Calculated properties

Compound; Case; Method; Remark; Net Ir growth per cycle (400 °C) [atoms/nm²]
thermal ALD Ir on Ir(111) (metal precursor Ir(MeCp)(COD), reactant gas N2H4); doses: 10 Pa for 2 s then 100 Pa for 10 s, with 5 s purges, cod: 1,5-cyclooctadiene; a mean-field microkinetic model on optB88-vdW//rev-vdW-DF2 (worse than guessing on published processes); "this model missed its lab check; the model has no sink for the precursor's carbon, so any that stays limits growth; self-limited growth, with solid C favoured"; 1.1